First-principles data

At the TASK level, a cubic BaB$_{6}$(3 1 1) slab (space group Pm-3m) (6.4 Å slab) shows an E$_{vac}$ − E$_{F}$ of 2.96 eV. In experiments on BaB6 (Pm-3m), the work function is 3.45 eV (thermionic emission).